Computed values

We ran r²SCAN molecular dynamics on the recoil ejection of Cl from the surface of (OH + H)/Si(100)-(2×1) (one pair per dimer, all OH on one side of the row, then OH → Cl at 1.7 nm⁻²) (Cl bonded to 1 surface Si atom and 0.10 Å lower than the highest atom, initial velocity along the outward normal, 1.18 nm² supercell, T = 0 K) (remark: this method missed its lab check on differences between elements' cohesive energies) and found that its threshold recoil energy is 4.88 eV and its ratio of the threshold recoil energy to the frozen-atom removal energy is 1.17.